Simulation summary

diffusion of the pair of substitutional Mo and a vacancy on Al sites along the Σ5 (310)[001] symmetric tilt grain boundary in L12 Al3Sc / r²SCAN (remark: not checked against measurements) / segregation energy of the defect from the Al₃Sc lattice interior (negative = trapped at the boundary): -2.63 eV